DFT results

Task: estimate the HSE06 result for Si on the Ga site (site 2 of 2) in monoclinic Al3Ga2InSb6 (Cm, no. 8) (substituted fraction x = 1/6).
Answer: calculated widest gap near the Fermi level 0.809 eV and calculated gap between filled and empty levels 0.000 eV

Q: What does r²SCAN give for Si on the Sn site in orthorhombic AgBiS4Sn (Imma, no. 74) (substituted fraction x = 1/4)?
A: The calculated widest gap near the Fermi level is 0.379 eV and the calculated gap between filled and empty levels is 0.379 eV.

Task: estimate the r²SCAN result for neutral interstitial O in rhombohedral MgO8S2Sr (R-3, no. 148) (48-atom host supercell).
Answer: calculated widest gap near the Fermi level 5.667 eV and calculated gap between filled and empty levels 5.667 eV

Task: estimate the HSE06 result for a neutral Cs antisite on the Rb site in cubic Cs2F6GaRb (Fm-3m, no. 225) (40-atom host supercell).
Answer: calculated widest gap near the Fermi level 8.330 eV and calculated gap between filled and empty levels 8.330 eV